{"formula": "hexagonal InSH", "sg": "P-6m2, #187", "xc": "r2SCAN meta-GGA", "density of states within about 0.2 eV of the Fermi level [states/eV per atom]": 0.265, "mean Fermi velocity [10⁵ m/s]": 5.191, "elastic constant C11 [GPa]": 112.7, "elastic constant C12 [GPa]": 106.2, "elastic constant C13 [GPa]": 48.85, "elastic constant C33 [GPa]": 176.5}